DFT results

According to DFT-HSE06, EuPtAl$_2$ (space group R-3m) has a bulk modulus of 64 GPa. At the SevenNet-l3i5 (machine-learned potential) level, YScCu$_2$O$_4$ (space group P-3m1) shows a bulk modulus of 114 GPa.